When Rb₃P₂Cl₉ (space group P3̄m1, No. 164) is calculated with r²SCAN+rVV10, the VB1–VB2 splitting is 1.70 eV.
When BaLa₂O₄ (space group Fd3̄m, No. 227) is calculated with r2SCAN, the VB1–VB2 splitting is 0.00 eV.
We ran r2SCAN on Sc₂O₃ (space group R3̄, No. 148) and found that its VB1–VB2 splitting is 0.00 eV.
We ran r2SCAN on K₂Zr₃OF₁₂ (space group R3̄m, No. 166) and found that its VB1–VB2 splitting is 0.00 eV.
We ran r2SCAN on AgPaSiO₅ (space group C2/c, No. 15) and found that its VB1–VB2 splitting is 0.00 eV.
We ran r²SCAN+rVV10 on Mg2SnCl6 (space group P-31m) and found that its VB1–VB2 splitting is 1.25 eV.
When GaTa₂F₁₁ (space group Ibam, No. 72) is calculated with r2SCAN, the VB1–VB2 splitting is 0.03 eV.
When Rb4As2Se5 (space group Cm) is calculated with r²SCAN+rVV10, the VB1–VB2 splitting is 0.00 eV.
When NaTlTiCl6 (space group P312) is calculated with r²SCAN+rVV10, the VB1–VB2 splitting is 0.91 eV.
When Ba2SrWO6 (space group I4/m) is calculated with r2SCAN, the VB1–VB2 splitting is 0.04 eV.
When C₂H₈NO₆P (space group P2₁/c, No. 14) is calculated with r²SCAN+rVV10, the VB1–VB2 splitting is 0.00 eV.
When RbAgI₄ (space group C2/m, No. 12) is calculated with r²SCAN+rVV10, the VB1–VB2 splitting is 0.00 eV.